{"formula": "GaRu2V", "sg": "#225", "case": "valence-band holes", "xc": "HSE06 with spin–orbit coupling", "peak relaxation-time-normalized power factor at 600 K with S at least 100 μV K⁻¹ in absolute value [×10¹⁰ W/(m K² s)]": 18}
{"formula": "strontium orthoborate", "sg": "#167", "case": "valence-band holes", "xc": "r2SCAN with spin–orbit coupling", "max. power factor/τ (T = 300 K) [×10¹⁰ W/(m K² s)]": 16, "max. power factor/τ (T = 600 K) [×10¹⁰ W/(m K² s)]": 24, "max. power factor/τ (T = 900 K) [×10¹⁰ W/(m K² s)]": 25}
{"formula": "tin monoxide", "sg": "#31", "case": "electrons as charge carriers", "xc": "r2SCAN with spin–orbit coupling", "max. power factor/τ (T = 300 K) [×10¹⁰ W/(m K² s)]": 8.9, "max. power factor/τ (T = 600 K) [×10¹⁰ W/(m K² s)]": 30, "max. power factor/τ (T = 900 K) [×10¹⁰ W/(m K² s)]": 60}
{"formula": "La2O5Zr", "sg": "#62", "case": "electrons as charge carriers", "xc": "r2SCAN with spin–orbit coupling", "max. power factor/τ (T = 300 K) [×10¹⁰ W/(m K² s)]": 12, "max. power factor/τ (T = 600 K) [×10¹⁰ W/(m K² s)]": 21, "max. power factor/τ (T = 900 K) [×10¹⁰ W/(m K² s)]": 24}
{"formula": "Ba2BrH3", "sg": "#164", "case": "electrons as charge carriers", "xc": "r2SCAN with spin–orbit coupling", "peak relaxation-time-normalized power factor at 600 K with S at least 100 μV K⁻¹ in absolute value [×10¹⁰ W/(m K² s)]": 34}
{"formula": "CsSmS2", "sg": "R-3m", "case": "holes", "xc": "r2SCAN with spin–orbit coupling", "max. power factor/τ (T = 300 K) [×10¹⁰ W/(m K² s)]": 9.9, "max. power factor/τ (T = 600 K) [×10¹⁰ W/(m K² s)]": 32, "max. power factor/τ (T = 900 K) [×10¹⁰ W/(m K² s)]": 52}
{"formula": "Ba3F16Mg4Sr", "sg": "#8", "case": "valence-band holes", "xc": "r2SCAN with spin–orbit coupling", "remark": "The holes are so heavy that they may hop rather than move in bands, which the calculation assumes", "max. power factor/τ (T = 300 K) [×10¹⁰ W/(m K² s)]": 4.2, "max. power factor/τ (T = 600 K) [×10¹⁰ W/(m K² s)]": 5.2, "max. power factor/τ (T = 900 K) [×10¹⁰ W/(m K² s)]": 5.7}
{"formula": "monoclinic germanium phosphide", "sg": "#12", "case": "electrons as charge carriers", "xc": "r2SCAN with spin–orbit coupling", "remark": "The undoped crystal's own electrons and holes change the coefficient by 10 μV/K or more up to 10¹⁹ per cm³ at 900 K, and the second set's often at heavier doping and lower temperature too. Those values hang on the gap, and on giving electrons and holes the same relaxation time. r2SCAN usually makes a gap too narrow. HSE06 gives these bands a gap of 1.10 eV", "max. power factor/τ (T = 300 K) [×10¹⁰ W/(m K² s)]": 17, "max. power factor/τ (T = 600 K) [×10¹⁰ W/(m K² s)]": 56, "max. power factor/τ (T = 900 K) [×10¹⁰ W/(m K² s)]": 100}
{"formula": "rocksalt tin monosulfide", "case": "electrons as charge carriers", "xc": "r2SCAN with spin–orbit coupling", "remark": "The undoped crystal's own electrons and holes change the coefficient by 10 μV/K or more up to 10¹⁹ per cm³ at 300 K, up to 10²⁰ at 600 K and up to 10²⁰ at 900 K, and the second set's often at heavier doping and lower temperature too. Those values hang on the gap, and on giving electrons and holes the same relaxation time. r2SCAN usually makes a gap too narrow. HSE06 gives these bands a gap of 0.15 eV", "max. power factor/τ (T = 300 K) [×10¹⁰ W/(m K² s)]": 25, "max. power factor/τ (T = 600 K) [×10¹⁰ W/(m K² s)]": 45, "max. power factor/τ (T = 900 K) [×10¹⁰ W/(m K² s)]": 70}
{"formula": "CdSSeZn", "sg": "#156", "case": "valence-band holes", "xc": "HSE06 with spin–orbit coupling", "max. power factor/τ (T = 300 K) [×10¹⁰ W/(m K² s)]": 5.7, "max. power factor/τ (T = 600 K) [×10¹⁰ W/(m K² s)]": 20, "max. power factor/τ (T = 900 K) [×10¹⁰ W/(m K² s)]": 41}
{"formula": "Ga2Se3", "sg": "I41md", "case": "holes", "xc": "r2SCAN with spin–orbit coupling", "peak relaxation-time-normalized power factor at 300 K with S at least 100 μV K⁻¹ in absolute value [×10¹⁰ W/(m K² s)]": 6.4}
{"formula": "potassium nitrate phase II", "case": "electrons as charge carriers", "xc": "r2SCAN with spin–orbit coupling", "max. power factor/τ (T = 300 K) [×10¹⁰ W/(m K² s)]": 5.5, "max. power factor/τ (T = 600 K) [×10¹⁰ W/(m K² s)]": 13, "max. power factor/τ (T = 900 K) [×10¹⁰ W/(m K² s)]": 19}
{"formula": "tricalcium uranate", "sg": "#148", "case": "valence-band holes", "xc": "HSE06 with spin–orbit coupling", "max. power factor/τ (T = 300 K) [×10¹⁰ W/(m K² s)]": 5.9, "max. power factor/τ (T = 600 K) [×10¹⁰ W/(m K² s)]": 9.7, "max. power factor/τ (T = 900 K) [×10¹⁰ W/(m K² s)]": 9.7}
{"formula": "AgAl2CuSe4", "sg": "#121", "case": "electrons as charge carriers", "xc": "r2SCAN with spin–orbit coupling", "max. power factor/τ (T = 300 K) [×10¹⁰ W/(m K² s)]": 1.6, "max. power factor/τ (T = 600 K) [×10¹⁰ W/(m K² s)]": 4.4, "max. power factor/τ (T = 900 K) [×10¹⁰ W/(m K² s)]": 7.9}
{"formula": "AsIrP", "sg": "#14", "case": "valence-band holes", "xc": "HSE06 with spin–orbit coupling", "max. power factor/τ (T = 300 K) [×10¹⁰ W/(m K² s)]": 14, "max. power factor/τ (T = 600 K) [×10¹⁰ W/(m K² s)]": 41, "max. power factor/τ (T = 900 K) [×10¹⁰ W/(m K² s)]": 69}
{"formula": "MgZnO2", "sg": "I-42d", "case": "holes", "xc": "r2SCAN with spin–orbit coupling", "max. power factor/τ (T = 300 K) [×10¹⁰ W/(m K² s)]": 24, "max. power factor/τ (T = 600 K) [×10¹⁰ W/(m K² s)]": 50, "max. power factor/τ (T = 900 K) [×10¹⁰ W/(m K² s)]": 61}
{"formula": "B2Ga2O7Sr", "sg": "#63", "case": "valence-band holes", "xc": "r2SCAN with spin–orbit coupling", "remark": "The holes are so heavy that they may hop rather than move in bands, which the calculation assumes", "max. power factor/τ (T = 300 K) [×10¹⁰ W/(m K² s)]": 16, "max. power factor/τ (T = 600 K) [×10¹⁰ W/(m K² s)]": 22, "max. power factor/τ (T = 900 K) [×10¹⁰ W/(m K² s)]": 23}
{"formula": "geversite (platinum diantimonide)", "case": "valence-band holes", "xc": "r2SCAN with spin–orbit coupling", "remark": "The undoped crystal's own electrons and holes change the coefficient by 10 μV/K or more up to 10¹⁹ per cm³ at 300 K, up to 10²⁰ at 600 K and up to 10²⁰ at 900 K, and the second set's often at heavier doping and lower temperature too. Those values hang on the gap, and on giving electrons and holes the same relaxation time. HSE06 gives these bands a gap of 0.11 eV", "max. power factor/τ (T = 300 K) [×10¹⁰ W/(m K² s)]": 37, "max. power factor/τ (T = 600 K) [×10¹⁰ W/(m K² s)]": 80, "max. power factor/τ (T = 900 K) [×10¹⁰ W/(m K² s)]": 96}
{"formula": "Ag2CdSe2SiTe2", "sg": "#5", "case": "electrons as charge carriers", "xc": "HSE06 with spin–orbit coupling", "peak relaxation-time-normalized power factor at 300 K with S at least 100 μV K⁻¹ in absolute value [×10¹⁰ W/(m K² s)]": 1.4, "peak relaxation-time-normalized power factor at 600 K with S at least 100 μV K⁻¹ in absolute value [×10¹⁰ W/(m K² s)]": 3.9, "peak relaxation-time-normalized power factor at 900 K with S at least 100 μV K⁻¹ in absolute value [×10¹⁰ W/(m K² s)]": 16}
{"formula": "orpiment (arsenic trisulfide)", "sg": "#14", "case": "electrons as charge carriers", "xc": "r2SCAN with spin–orbit coupling", "max. power factor/τ (T = 300 K) [×10¹⁰ W/(m K² s)]": 13, "max. power factor/τ (T = 600 K) [×10¹⁰ W/(m K² s)]": 23, "max. power factor/τ (T = 900 K) [×10¹⁰ W/(m K² s)]": 31}
{"formula": "Ag2F2O5P2", "sg": "#15", "case": "valence-band holes", "xc": "HSE06 with spin–orbit coupling", "max. power factor/τ (T = 300 K) [×10¹⁰ W/(m K² s)]": 9.1, "max. power factor/τ (T = 600 K) [×10¹⁰ W/(m K² s)]": 13, "max. power factor/τ (T = 900 K) [×10¹⁰ W/(m K² s)]": 13}
{"formula": "CaLa2O6Pt", "sg": "#14", "case": "valence-band holes", "xc": "r2SCAN with spin–orbit coupling", "remark": "The holes are so heavy that they may hop rather than move in bands, which the calculation assumes", "max. power factor/τ (T = 300 K) [×10¹⁰ W/(m K² s)]": 6.2, "max. power factor/τ (T = 600 K) [×10¹⁰ W/(m K² s)]": 7.5, "max. power factor/τ (T = 900 K) [×10¹⁰ W/(m K² s)]": 6.8}
{"formula": "AgAs2Ga3Se2", "sg": "#115", "case": "electrons as charge carriers", "xc": "r2SCAN with spin–orbit coupling", "remark": "The undoped crystal's own electrons and holes change the coefficient by 10 μV/K or more up to 10¹⁸ per cm³ at 900 K, and the second set's often at heavier doping and lower temperature too. Those values hang on the gap, and on giving electrons and holes the same relaxation time. r2SCAN usually makes a gap too narrow. HSE06 gives these bands a gap of 0.87 eV", "max. power factor/τ (T = 300 K) [×10¹⁰ W/(m K² s)]": 0.96, "max. power factor/τ (T = 600 K) [×10¹⁰ W/(m K² s)]": 4.2, "max. power factor/τ (T = 900 K) [×10¹⁰ W/(m K² s)]": 12}
{"formula": "barium zinc niobate", "sg": "#164", "case": "valence-band holes", "xc": "r2SCAN with spin–orbit coupling", "max. power factor/τ (T = 300 K) [×10¹⁰ W/(m K² s)]": 46, "max. power factor/τ (T = 600 K) [×10¹⁰ W/(m K² s)]": 82, "max. power factor/τ (T = 900 K) [×10¹⁰ W/(m K² s)]": 89}